Computed values

monoclinic RbIBr (space group Cm, no. 8) was studied in HISS (remark: doubtful), where its hole effective mass (harmonic mean over directions) equals 0.303 m₀.